Relaxed structures from a DFT study of a free-standing (011) film of 8 cation layers cut from polar orthorhombic (Pca21) ZrO2; polar axis c, with 2 × (OH⁻ added on the positive face and H⁺ added on the negative face) per 38 Å² cell

They can include metastable forms, forms that only their symmetry keeps from distorting, and reference structures, such as a clean host or a free molecule. Many lattices were held, and may come from another functional. Learned potentials proposed many of the starting structures, and made any amorphous part.

A film (4 H, 34 O and 16 Zr atoms), relaxed in r2SCAN+rVV10:
54
Lattice="5.2732 0 0 0 7.1749 0 0 0 31.4" pbc="T T F"
H 4.733 3.528 6.993
H 5.056 5.935 7.528
O 5.045 4.096 7.7
O 5.01 6.83 7.906
O 1.426 2.06 9.417
Zr 0.238 0.338 9.638
O 4.18 1.895 9.598
Zr 0.12 3.664 9.588
O 1.089 5.496 9.957
O 3.679 4.135 10.641
Zr 2.809 2.05 11.051
O 4.047 6.999 11.218
O 1.472 0.416 11.467
Zr 2.448 5.542 11.499
O 1.362 3.51 11.738
O 4.195 2.133 12.575
Zr 5.106 0.138 13.028
O 3.915 5.142 13.218
O 1.242 5.668 13.256
Zr 0.137 3.593 13.431
O 1.036 1.616 13.908
O 3.663 0.237 14.459
Zr 2.788 5.4 14.953
O 3.931 3.248 15.137
O 1.331 3.831 15.177
Zr 2.457 1.695 15.358
O 1.577 6.863 15.826
O 4.24 5.51 16.36
Zr 5.085 3.506 16.884
O 3.947 1.355 17.079
O 1.272 1.939 17.097
Zr 0.154 6.964 17.256
O 1.005 4.957 17.787
O 3.604 3.624 18.281
Zr 2.768 1.634 18.818
O 1.319 0.025 18.994
O 3.908 6.598 18.968
Zr 2.432 5.029 19.243
O 1.53 3.092 19.698
O 4.195 1.752 20.25
Zr 5.079 6.88 20.638
O 3.905 4.649 20.981
O 1.227 5.347 21.015
Zr 0.184 3.179 21.242
O 1.105 1.133 21.428
O 3.643 7.006 22.042
Zr 2.657 5.218 22.72
O 1.674 3.34 22.777
Zr 2.439 1.261 22.852
O 4.308 2.326 22.997
H 4.365 3.08 23.629
O 1.8 6.764 23.736
O 4.154 4.759 23.992
H 4.808 5.328 24.407
